Computed values

HISS run on Hf3Te (Pm-3m) finished: calculated VBM–CBM gap = 0.00 eV